First-principles data

- rhombohedral perovskite BiAlO3, uniaxial strain ε = -2.4% along [11-20]: DFT (PBEsol) mean electron effective mass 0.37 m_e